Calculated properties

Formula  Symmetry  Functional  d_powder(ω = 0) [pm/V]  Static SHG coefficient d for parallel polarizations in the optimal direction [pm/V]
BaGaH5  F-43m  r2SCAN, static, by perturbation theory  1.35  1.84